compound; system; method; remark; result
amorphous In-Ga-Zn oxide (In:Ga:Zn = 1:3:2); "Zn atom (bonded to 4 O; 2.42 Å from the defect) at interstitial H (charge -1; as a hydroxyl; nearest metals Zn at 2.3 Å, Zn at 2.4 Å, Ga at 2.6 Å, In at 2.6 Å and In at 3.0 Å)"; HSE06 on r2SCAN geometries; "such values missed their lab check; a learned potential made the glass; metals trap two of the electrons, and in HSE06 such forms are almost never as stable as charge +1"; ⁶⁷Zn quadrupole coupling C_Q (eQV_zz/h) -34.7 MHz
transfer of a single fluorine atom from adsorbed Al(CH₃CH(CH₂)CH₃)F₂ to the aluminum-terminated Ni₂Al₃(101̄1) surface leaving adsorbed Al(CH₃CH(CH₂)CH₃)F; -; harmonic transition-state theory on RPBE//rev-vdW-DF2; -; "log10(k1/s⁻¹), forward step, T = 200 °C 6.2; log10(k1/s⁻¹), forward step, T = 300 °C 7.5; log10(k1/s⁻¹), forward step, T = 400 °C 8.3; log10 of the reverse rate constant in s⁻¹ at 300 °C, per site at unit coverages 10.0; log10 of the reaction probability per incident gas molecule at 300 °C 0.0"
β-Ga₂O₃; magnesium substituting for gallium neighboring iron substituting for gallium (MgGa–FeGa), charge 0, spin 2, on the Ga site with 6 O at a mean 2.00 Å and the Ga site with 6 O at a mean 2.00 Å, about C1 symmetry, nucleus: Fe with 6 O at 1.79 to 2.10 Å, part of the defect and with the most spin; DD-PBE0 on HSE06 geometries; "transition-metal guests' couplings missed their lab check; the orbital term is left out, and may be large"; "⁵⁷Fe Fermi contact coupling -17.4 MHz; anisotropic ⁵⁷Fe hyperfine coupling constant b (A∥ = a + 2b) 3.20 MHz"
clean TiN(100) surface; "Cl atom (in Cl2Ti; bonded to Ti, and to Ti of the surface; one of 2 alike) of the adsorbed product of the step TiCl3* → TiCl2* + Cl* (earlier: TiCl4 dissociates at its bond to Cl), adsorption density 0.86 nm⁻²"; RPBE ΔSCF on r2SCAN+rVV10 geometries; "not checked against measurements; the product may have lower forms"; ΔBE(Cl 2p3/2) vs. Cl bonded to Ti in TiCl₄(g) (adsorbate-free surface work function Φ added) -3.91 eV